double perovskite Sr2YBiO6 / PBE / calculated least direct gap 2.18 eV